DFT results

| crystal | space group | system | functional | remark | result |
|---|---|---|---|---|---|
| reaction HfCp2Cl2* + H* → HfCp2Cl* + HCl* on Si-terminated HfSi(210) (axes b < c < a) | - | - | RPBE//rev-vdW-DF2 | freeing the products takes more than this barrier; no saddle, and the path may rise further; a reactant or product has no intact minimum | forward barrier on the proposed reaction coordinate, measured from the reactants adsorbed apart from each other 1.61 eV |
| monoclinic HfO2 | P21/c | La on Hf's site next to Y on Hf's site, charge -1, spin 1/2, about C1 symmetry, nucleus: Y with 7 O at 2.15 to 2.46 Å, part of the defect, 2.17 Å from the atom with the most spin | hybrid DFT (HSE06) | this charge is never the stable one; the isotropic part lacks core polarization | smallest-magnitude principal value of the ⁸⁹Y hyperfine tensor 6.93 MHz; ⁸⁹Y principal hyperfine coupling constant (intermediate in magnitude) 8.28 MHz; largest-magnitude principal value of the ⁸⁹Y hyperfine tensor 8.83 MHz |
| SiO2 on 4H-SiC(1-100) | - | C atom (bonded to 4 Si at 1.84 to 1.92 Å; 3.1 Å from the defect's centre; 1.9 Å into the 4H-SiC from the interface) at a C vacancy (charge +2; 3.7 Å into the 4H-SiC from the interface) in a stack | HSE06 ΔSCF | atoms' shifts narrowly missed their lab check; one small model of the interface | defect-induced shift in the C 1s binding energy of the same atom 1.13 eV |
| clean GaAs(110) surface | - | surface Ga atom (bonded to 3 As, and to Si of the adsorbate; 0.2 Å below the adsorbate-free surface's top heavy atom) beside the adsorbed product of the step Si2Cl6 → SiCl3* + SiCl3* (SiCl3 = trichlorosilyl), 0.74 nm⁻² coverage | HSE06 ΔSCF on r2SCAN+rVV10 geometries | its lab check passed, but had no case like this; the product may have lower forms | Ga 2p3/2 chemical shift referenced to the substrate's own Ga 2p3/2 line 0.05 eV |